crystal & case & theory & remark & (-/+) transition level below the conduction band [eV] \\
\hline
substitutional F at the O site in amorphous InGaZnO4 & fourfold O site in the pristine host, with Zn at 1.91 Å and In at 2.16, 2.16 and 2.29 Å & HISS & a learned potential made the glass; not checked against measurements; one site in one model; includes a lasting rearrangement of the glass & -0.87 \\